Calculated properties

Formula; Symmetry; System; Functional; Remark; Calculated band gap [eV]
PtNiNb; C2/c; ε_biax = +4.5% in the (001) plane; DFT-HSE06; -; 0.00
Ni2PtRuGe2; P4mm; -; DFT-HSE06; -; 0.00
Ag3PdZr4; P4/mmm; -; HSE12s; -; 0.00
Ag2FeSnS4; Fmm2; -; vdW-DF-C09; -; 0.00
AgPdYGe2; I-4m2; -; DFT-HSE06; -; 0.00
cristobalite-type PNO; I2_12_12_1; +1.6% uniaxial deformation along [100], cell otherwise fixed; RS-DDH; -; 8.18
CoAuAg2O4; Pm; -; r²SCANh; doubtful: it relaxed to a cell whose proportions differ from the given one's by over 8%; 1.94
Al8P5Sb3; Pm; constrained to the Ga8P5Sb3 lattice; DFT-HSE06; -; 1.05